First-principles data

C1 O2 Ti2 (P$\bar{6}$m2) was studied in r2SCAN+rVV10, where its magnetic moment equals 0.0 μ_B/atom.

Within DFT-PBEsol, Fe1 Ge1 H1 Y1 (P4/nmm) is found to have a magnetic moment of 0.0 μ_B/atom.

Ca1 Li1 P1 (Pnma) was studied in DFT-r2SCAN, where its magnetic moment equals 0.0 μ_B/atom.

Be2 Co2 H1 (P4/mmm) was studied in DFT-r2SCAN, where its magnetic moment equals 0.0 μ_B/atom.

F7 Si1 V1 (P$\bar{3}$) was studied in r2SCAN+U+rVV10 (remark: the magnetic order is undecided), where its magnetic moment equals 0.2 μ_B/atom.

Within HSE06+D3, As2 Se3 V3 (P2$_1$/m) (remark: the magnetic order is undecided) is found to have a magnetic moment of 0.0 μ_B/atom.

Within DFT-r2SCAN, ScMgAg (Pnma) is found to have a magnetic moment of 0.0 μ_B/atom.

Y3Ni6N (Immm) was studied in DFT-r2SCAN (remark: the magnetic order is undecided), where its magnetic moment equals 0.1 μ_B/atom.

Within r2SCAN+U, Mn2 O6 Si1 (Pbcn) is found to have a magnetic moment of 0.0 μ_B/atom.

Within DFT-r2SCAN, Ga2 O3 Si1 (Pnma) is found to have a magnetic moment of 0.0 μ_B/atom.

tellurium(VI) fluoride (Pnma) was studied in r2SCAN+rVV10, where its magnetic moment equals 0.0 μ_B/atom.

Within DFT-r2SCAN, Ca2 Ge1 P4 Pt1 (P2/m) is found to have a magnetic moment of 0.0 μ_B/atom.

Within r2SCAN+rVV10, Ga1 S2 (P2$_1$/c) is found to have a magnetic moment of 0.0 μ_B/atom.

Within DFT-r2SCAN, Ac1 Ba1 N4 Nb1 O1 Zr1 (P4mm) is found to have a magnetic moment of 0.0 μ_B/atom.

Al9 Ga6 Pt1 Sc16 (Fm$\bar{3}$m) was studied in DFT-r2SCAN, where its magnetic moment equals 0.0 μ_B/atom.

Zr8O10N2Se3 (R-3m) was studied in r2SCAN+rVV10, where its magnetic moment equals 0.0 μ_B/atom.